monoclinic C7H13N3O3 (space group #4) was studied in r2SCAN+rVV10, where its m_e* along b equals 10 mₑ and its electron mass 9° off the [10−1] direction equals 20 mₑ.

Within r2SCAN+rVV10, CdH2SBr2 (space group Cmc21) is found to have an energy spacing of the two uppermost valence bands of 0.05 eV.